PBEsol ΔSCF on HSE06 geometries predicts that a Si atom (bonded to 2 O at 1.76 to 1.79 Å, 1 C at 1.81 Å and 1 Si at 2.31 Å; 2.6 Å from the defect's centre; 0.8 Å into the amorphous SiO2 from the interface) at Si on C's site (charge +2; 0.3 Å into the 4H-SiC from the interface) in a stack of SiO<sub>2</sub>/4H-SiC(11-20) (remark: atoms' shifts narrowly missed their lab check; one small model of the interface; includes a wider rearrangement of the stack; atoms move off their sites; the frozen core made Si's shifts 12% too large in test molecules) has a final-state (screening) contribution to the Si 2p binding energy shift relative to the same atom in the defect-free structure of 0.03 eV.